Simulation summary

* rock-salt NbC (Fm-3m): vdW-DF-cx (remark: the same as its TO mode, since it is a metal in this method) zone-centre longitudinal optic mode frequency 539 cm-1